Simulation summary

compound, symmetry, system, theory, remark, result
amorphous In-Ga-Zn oxide (In:Ga:Zn = 3:2:1), -, "O atom (bonded to 4 In at 2.05 to 2.39 Å), defect-free, quenched sample 7", HSE06 on r2SCAN geometries, such values missed their lab check; a learned potential made the glass, C_Q (e²qQ/h) of ¹⁷O -3.22 MHz
Ge (germanium), -, "substitutional Ga next to substitutional Ga (Ga_Ge–Ga_Ge), total magnetic moment 1 μB for q = -1 and 0 μB for q = -2", HISS, the pair isn't bound at some charges; such values missed their lab check, "Eem for electron capture at q = -1 (vertical, if radiative) 0.50 eV; E_abs for hole photoemission to the valence band from q = -1 (vertical) 0.57 eV"
HF* → F* + H* on Al-terminated Al3Ta(110) with 17.2 F/nm² preadsorbed, -, 1.4 nm² of surface per periodic cell, rev-vdW-DF2, "this method missed its lab check on clean surfaces' barriers; the layer has a lower arrangement that the search missed; the surface itself rearranges; counts from the reactant's rearranged layer; the top may be too high, as its layer is in a higher form than the reactant's; may include a further rebuilding of the surface; the layer is metastable", apparent activation energy relative to the gas-phase reactant 0.67 eV
beta-Ga2O3 (010) (clean surface), -, "Cl atom (in Cl4Ta; bonded to Ta, and to Ga of the surface; Cl-Ta 2.71 Å, Cl-surface Ga 2.26 Å) of reacted TaCl5 (split into Cl4Ta (on Ga and O) and Cl (on Ga)), areal coverage of 0.73 per square nanometer", PBEsol ΔSCF on r2SCAN+rVV10 geometries, "not checked against measurements; the surface is metastable, as it has a lower form; other products may be lower", "Cl 2p3/2 chemical shift referenced to gas-phase TaCl5, mean of 5 Cl bonded to Ta -1.04 eV"
elementary reaction Si3H8* → SiH3SiH2SiH2* + H* on Si-terminated WSi2(112) (tetragonal phase) at a preadsorbed Si coverage of 14.5 nm⁻², -, 1.24 nm² of surface per periodic cell, optB88-vdW//rev-vdW-DF2, not checked against measurements; the surface itself rearranges; the layer rearranges into a lower form than its reference; an adsorbed state may be short-lived; the search may have missed a lower arrangement of the layer, energy of reaction with all species adsorbed separately -1.30 eV
amorphous In-Zn mixed oxide with a molar In-to-Zn ratio of 1:3, -, "H atom (neighbours Zn at 1.60 Å (which has 2 O), Zn at 1.70 Å (3 O); nearest O at 2.17 and 2.61 Å) at an O vacancy with one H 2.5 Å away (charge -1; as H on metal; the missing O was bonded to 1 In and 3 Zn; the metals nearest to the vacant site are Zn at 1.5 Å, Zn at 1.7 Å, In at 2.1 Å, Zn at 2.1 Å and Zn at 3.1 Å)", r2SCAN, "such values missed their lab check, which had only other elements; a learned potential made the glass; it may ionize in a larger cell; metals trap two of the electrons, and in HSE06 such forms are almost never as stable as charge +1", ²H quadrupolar coupling constant (C_Q) 0.064 MHz; quadrupolar asymmetry 0.44
uncoated NiAl(110) substrate, -, "ordered monolayer of the phosphonic acid C18H39O3P (R-PO(OH)2 → RPO3* + H2, R = octadecyl)", BEEF-vdW on rev-vdW-DF2 geometries, "this kind of calculation missed its lab check; at one density or more, the molecules pull a cation off the surface, and may etch it", "molecular surface concentration (3.46 or 4.33, whichever has the lower energy per molecule) 3.46 molecules/nm²"
amorphous In-Zn mixed oxide with a molar In-to-Zn ratio of 1:5, -, "O atom (bonded to 1 In and 3 Zn; 2.96 Å from the defect) at an O vacancy with one H 4.0 Å away (charge -1; as H on metal; the missing O was bonded to 4 Zn; the metals nearest to the vacant site are In at 1.9 Å, Zn at 2.0 Å, Zn at 2.0 Å, Zn at 2.0 Å and In at 3.2 Å)", r2SCAN, "such values missed their lab check; a learned potential made the glass; it may ionize in a larger cell; metals trap two of the electrons, and in HSE06 such forms are almost never as stable as charge +1", C_Q (e²qQ/h) of ¹⁷O 3.37 MHz; quadrupolar asymmetry 0.25
the reaction Cu(iPr-amd)* → Cu* + iPr-amd* on Al-terminated θ-CuAl2(001) precovered with 2.7 CH3CH(CH2)CH3 per nm², -, "1.83 nm² cell, iPr-amd: N,N'-diisopropylacetamidinate", RPBE//rev-vdW-DF2, the surface itself rearranges; counts from the reactant's rearranged layer; the search may have missed a lower arrangement of the layer, "apparent activation energy relative to the gas-phase reactant -0.81 eV; change in apparent activation energy relative to the clean surface, both measured from the gas phase 1.28 eV"
ordered AlSb0.125As0.875, "F-43m, no. 216", "S atom occupying an As lattice site (S_As), ordered alloy, 24g site, CN = 4 (Al), mean bond 2.47 Å", HSE06, this method missed its lab check, maximum stable charge state 1 e; lowest charge state that is stable 0.00 e
"SiH4/(CH3)3CN-covered tetragonal MoSi2(112) (Si-terminated, 2.4 (CH3)3CN/nm²)", -, 1.65 nm² of surface per periodic cell, optB88-vdW//rev-vdW-DF2, the same calculation in rev-vdW-DF2 missed its lab check on clean surfaces, "adsorption energy, with more negative values meaning stronger binding -0.36 eV"
zinc-blende ZnS, F-43m, "Ag on Zn's site next to interstitial H, in its lowest form at each charge", HSE06, the pair may not be bound; not checked against measurements, "minimum eigenvalue of the elastic dipole tensor P(q = -2), electron chemical potential at the VBM (positive for a defect that expands the host) 4.9 eV; intermediate principal double-force moment of the defect (elastic dipole, positive = expansive), charge -2, Fermi level at the top of the valence band 6.3 eV; maximum principal elastic dipole, charge -2, EF − E_VBM = 0 (positive for expansion) 7.6 eV"
monoclinic HfO2, P21/c, "W on Hf's site next to a vacancy of Hf, charge -1, spin 1/2, about C1 symmetry, nucleus: Hf with 7 O at 2.05 to 2.21 Å, 2.11 Å from the atom with the most spin", HSE06, this charge is never the stable one, Voronoi spin population of the atom -0.013 electrons; spin-up minus spin-down s occupation in the atom's PAW sphere -0.001 electrons; Np↑ − Np↓ in the atom's PAW sphere -0.001 electrons; atomic d spin population ρd (PAW sphere) -0.014 electrons
an O vacancy with added H and F near the interface of SiO2 on Si0.75Ge0.25(001) strained to Si, -, 0.3 Å into the Si0.75Ge0.25 from interface 1, r2SCAN, one site in one model; not checked against measurements, "E_bind (free H and F atom reference, >0 = bound), q = 0 in both initial and final states 7.67 eV; binding energy (positive if bound) relative to a free H atom and a free F atom (Fermi level at the VBM of Si0.75Ge0.25) 7.67 eV; binding energy (positive if bound) relative to a free H atom and a free F atom (Fermi level at mid-gap of Si0.75Ge0.25) 7.67 eV; binding energy (positive if bound) relative to a free H atom and a free F atom (Fermi level at the CBM of Si0.75Ge0.25) 7.67 eV"
amorphous Ga-Zn mixed oxide with a molar Ga-to-Zn ratio of 2:1, -, "O atom (bonded to 2 Ga; 3.48 Å from the defect) at an O vacancy (charge +2; the missing O was bonded to 3 Ga; nearest metals Ga at 1.7 Å, Ga at 1.9 Å, Ga at 2.5 Å, Ga at 3.3 Å and Zn at 3.3 Å)", r2SCAN, such values missed their lab check; a learned potential made the glass; includes a lasting rearrangement of the glass, C_Q (e²qQ/h) of ¹⁷O -5.63 MHz; quadrupolar asymmetry 0.34
Al3Hf, "I4/mmm, no. 139", "freestanding (101) thin film (t = 0.45 nm), D0₂₂ phase, N = 5 layers, Al-terminated both sides, cut at 0.90 Å above the next Al layer", RPBE on rescaled r2SCAN geometries, -, "electronic density of states at the Fermi energy, N(EF) 0.581 states/(eV atom)"
"bond-breaking step CH3CH2I* → C2H5* + I* on chlorine-precovered molybdenum (110), 8.9 Cl nm⁻²", -, 1.12 nm² of surface per periodic cell, optB88-vdW//rev-vdW-DF2, "the same calculation in rev-vdW-DF2 missed its lab check on clean surfaces' barriers; the barrier may be too high, as the path starts above the reactants' lowest state; the saddle is mainly another motion than the bond's breaking; it binds differently on the clean surface", "change in apparent activation energy relative to the clean surface, both measured from the gas phase 2.34 eV"
diamond cubic Si, Fd-3m, "S on Si's site next to Se on Si's site, charge +2, C3v symmetry, atom: the defect's S, with 3 Si as neighbours", r2SCAN, -, on-site IFC along the stiffest principal axis (rest of the lattice fixed) 10.9 eV/Å²; self-force constant along the middle principal axis with the rest of the lattice frozen 10.7 eV/Å²; smallest eigenvalue of the on-site force-constant matrix with all other atoms held fixed 4.33 eV/Å²
B(ads) on the Rh (110) facet, -, "B areal density 1.6 nm⁻², minimum-energy site", RPBE on rescaled rev-vdW-DF2 geometries, the same calculation in rev-vdW-DF2 missed its lab check on pure metals, "B chemisorption energy (gas ref. BH3 − 3/2 H2, exothermic negative) -1.55 eV"
amorphous In-Ga-Zn-O (In:Ga:Zn = 2:3:1), -, "O atom (bonded to 2 Ga and 1 Zn; 2.99 Å from the defect) at an O vacancy holding one H (charge +1; as H on metal; the missing O was bonded to 3 In; nearest metals In at 2.0 Å, In at 2.1 Å, In at 2.4 Å, Ga at 3.1 Å and Zn at 3.3 Å)", r2SCAN, such values missed their lab check; a learned potential made the glass, C_Q (e²qQ/h) of ¹⁷O 5.84 MHz; quadrupolar asymmetry 0.12
the reaction HCOOH* → COOH* + H* on Ru(0001) precovered with 9.8 O per nm², -, 1.02 nm² cell, r2SCAN+rVV10//rev-vdW-DF2, "the same calculation in rev-vdW-DF2 missed its lab check on clean surfaces' barriers; the barrier may be too high, as the path starts above the reactants' lowest state; any barrier to entering the layer is left out", apparent activation energy relative to the gas-phase reactant -0.14 eV
diamond (carbon), -, "substitutional S next to H in an interstitial position (S_C–H_i), Cs-symmetric defect, net charge -1", r2SCAN, -, bond length r(H–S) in the defect centre 1.276 Å; total magnetic moment (spin contribution) 0 Bohr magnetons
reaction in which H2SO5 in water oxidizes the germanium–silicon bond of the SiGe model cluster GeH(OH)2-SiH3, -, "1 mol dm⁻³ preassociated etchant, 3 further water molecules treated explicitly, oxidation in more than one elementary step", LC-ωPBE-D3(BJ)/SMD//B3LYP-D4, this method missed its lab check; the change with temperature is unreliable; ωB97M-V's barriers for Ge and SiGe are far above those from measured etch rates, "log₁₀(k_TST/s⁻¹) per bond (80 °C, [preassociated etchant] = 1 M) -1.6; log₁₀(k_TST/s⁻¹) per bond (130 °C, [preassociated etchant] = 1 M) -1.1"
uncoated GaN(10-10) substrate, -, "ordered monolayer of the phosphonic acid C10H6F17O3P (R-PO(OH)2 → RPO3H* + H*, R = 1H,1H,2H,2H-perfluorodecyl, H* on a surface anion), areal density 2.43 nm⁻², 2-molecule supercell", BEEF-vdW on rev-vdW-DF2 geometries, "this kind of calculation missed its lab check; such changes were mostly too negative; protons moved, so the layer isn't quite the equation's product", WF shift vs. uncoated substrate (flat-band vacuum-level step) 1.43 eV